Simulation summary

Electron transport in WMo$_2$Te$_2$Se$_4$ (P3m1) was studied in r2SCAN + SOC (remark: The undoped crystal's own electrons and holes change the coefficient by 10 μV/K or more up to 10¹⁸ per cm³ at 600 K and up to 10¹⁹ at 900 K, and the second set's often at heavier doping and lower temperature too. Those values hang on the gap, and on giving electrons and holes the same relaxation time. r2SCAN usually makes a gap too narrow. HSE06 gives these bands a gap of 0.69 eV), where its Seebeck coefficient at 900 K and a carrier concentration of 1e+18 cm⁻³ equals -164 μV K⁻¹, its Seebeck coefficient at 900 K and a carrier concentration of 1e+19 cm⁻³ equals -284 μV K⁻¹, its Seebeck coefficient at 900 K and a carrier concentration of 1e+20 cm⁻³ equals -250 μV K⁻¹ and its Seebeck coefficient at 900 K and a carrier concentration of 1e+21 cm⁻³ equals -116 μV K⁻¹.
Electrons in Mg3In2S6 (R3) was studied in HSE06 + SOC, where its Seebeck coefficient at 900 K and a carrier concentration of 1e+18 cm⁻³ equals -477 μV K⁻¹, its Seebeck coefficient at 900 K and a carrier concentration of 1e+19 cm⁻³ equals -282 μV K⁻¹ and its Seebeck coefficient at 900 K and a carrier concentration of 1e+20 cm⁻³ equals -115 μV K⁻¹.
Electron transport in zircon-type ScVO$_4$ (I4$_1$/amd) was studied in HSE06 + SOC, where its Seebeck coefficient at 900 K and a carrier concentration of 1e+18 cm⁻³ equals -649 μV K⁻¹, its Seebeck coefficient at 900 K and a carrier concentration of 1e+19 cm⁻³ equals -451 μV K⁻¹, its Seebeck coefficient at 900 K and a carrier concentration of 1e+20 cm⁻³ equals -258 μV K⁻¹ and its Seebeck coefficient at 900 K and a carrier concentration of 1e+21 cm⁻³ equals -96 μV K⁻¹.
Within HSE06 + SOC, electron transport in CaY$_2$F$_8$ (Fmm2) is found to have a Seebeck coefficient at 900 K and a carrier concentration of 1e+18 cm⁻³ of -574 μV K⁻¹, a Seebeck coefficient at 900 K and a carrier concentration of 1e+19 cm⁻³ of -377 μV K⁻¹, a Seebeck coefficient at 900 K and a carrier concentration of 1e+20 cm⁻³ of -190 μV K⁻¹ and a Seebeck coefficient at 900 K and a carrier concentration of 1e+21 cm⁻³ of -58 μV K⁻¹.
Within HSE06 + SOC, electron transport in AlRhF$_6$ (R$\bar{3}$) is found to have a Seebeck coefficient at 900 K and a carrier concentration of 1e+18 cm⁻³ of -863 μV K⁻¹, a Seebeck coefficient at 900 K and a carrier concentration of 1e+19 cm⁻³ of -664 μV K⁻¹, a Seebeck coefficient at 900 K and a carrier concentration of 1e+20 cm⁻³ of -466 μV K⁻¹ and a Seebeck coefficient at 900 K and a carrier concentration of 1e+21 cm⁻³ of -267 μV K⁻¹.
Holes in Ba3Bi2O6 (I4/mmm) was studied in r2SCAN + SOC (remark: The undoped crystal's own electrons and holes change the coefficient by 10 μV/K or more up to 10¹⁸ per cm³ at 600 K and up to 10¹⁹ at 900 K, and the second set's often at heavier doping and lower temperature too. Those values hang on the gap, and on giving electrons and holes the same relaxation time. r2SCAN usually makes a gap too narrow. HSE06 gives these bands a gap of 1.01 eV), where its Seebeck coefficient at 900 K and a carrier concentration of 1e+18 cm⁻³ equals 221 μV K⁻¹, its Seebeck coefficient at 900 K and a carrier concentration of 1e+19 cm⁻³ equals 310 μV K⁻¹ and its Seebeck coefficient at 900 K and a carrier concentration of 1e+20 cm⁻³ equals 144 μV K⁻¹.
Electron transport in AgMg$_2$GaS$_4$ (I$\bar{4}$2m) was studied in r2SCAN + SOC, where its Seebeck coefficient at 900 K and a carrier concentration of 1e+18 cm⁻³ equals -460 μV K⁻¹, its Seebeck coefficient at 900 K and a carrier concentration of 1e+19 cm⁻³ equals -266 μV K⁻¹ and its Seebeck coefficient at 900 K and a carrier concentration of 1e+20 cm⁻³ equals -105 μV K⁻¹.
Within HSE06 + SOC, holes in Mg$_3$N$_2$ (R$\bar{3}$c) is found to have a Seebeck coefficient at 900 K and a carrier concentration of 1e+18 cm⁻³ of 790 μV K⁻¹, a Seebeck coefficient at 900 K and a carrier concentration of 1e+19 cm⁻³ of 592 μV K⁻¹, a Seebeck coefficient at 900 K and a carrier concentration of 1e+20 cm⁻³ of 396 μV K⁻¹ and a Seebeck coefficient at 900 K and a carrier concentration of 1e+21 cm⁻³ of 218 μV K⁻¹.
Within HSE06 + SOC, electron transport in LaYZr$_2$O$_7$ (Imma) is found to have a Seebeck coefficient at 900 K and a carrier concentration of 1e+18 cm⁻³ of -606 μV K⁻¹, a Seebeck coefficient at 900 K and a carrier concentration of 1e+19 cm⁻³ of -409 μV K⁻¹, a Seebeck coefficient at 900 K and a carrier concentration of 1e+20 cm⁻³ of -218 μV K⁻¹ and a Seebeck coefficient at 900 K and a carrier concentration of 1e+21 cm⁻³ of -65 μV K⁻¹.
Within HSE06 + SOC, electron transport in orthorhombic ZnTa$_2$O$_6$ is found to have a Seebeck coefficient at 900 K and a carrier concentration of 1e+18 cm⁻³ of -745 μV K⁻¹, a Seebeck coefficient at 900 K and a carrier concentration of 1e+19 cm⁻³ of -547 μV K⁻¹, a Seebeck coefficient at 900 K and a carrier concentration of 1e+20 cm⁻³ of -350 μV K⁻¹ and a Seebeck coefficient at 900 K and a carrier concentration of 1e+21 cm⁻³ of -164 μV K⁻¹.
Holes in PdSeO$_3$ (P2$_1$/m) was studied in r2SCAN + SOC (remark: The undoped crystal's own electrons and holes change the coefficient by 10 μV/K or more up to 10¹⁸ per cm³ at 900 K, and the second set's often at heavier doping and lower temperature too. Those values hang on the gap, and on giving electrons and holes the same relaxation time. r2SCAN usually makes a gap too narrow. HSE06 gives these bands a gap of 2.80 eV), where its Seebeck coefficient at 900 K and a carrier concentration of 1e+18 cm⁻³ equals 730 μV K⁻¹, its Seebeck coefficient at 900 K and a carrier concentration of 1e+19 cm⁻³ equals 573 μV K⁻¹, its Seebeck coefficient at 900 K and a carrier concentration of 1e+20 cm⁻³ equals 376 μV K⁻¹ and its Seebeck coefficient at 900 K and a carrier concentration of 1e+21 cm⁻³ equals 186 μV K⁻¹.
Within r2SCAN + SOC, electron transport in stannite-type CuZn$_2$GaSe$_4$ is found to have a Seebeck coefficient at 900 K and a carrier concentration of 1e+18 cm⁻³ of -364 μV K⁻¹, a Seebeck coefficient at 900 K and a carrier concentration of 1e+19 cm⁻³ of -182 μV K⁻¹ and a Seebeck coefficient at 900 K and a carrier concentration of 1e+20 cm⁻³ of -68 μV K⁻¹.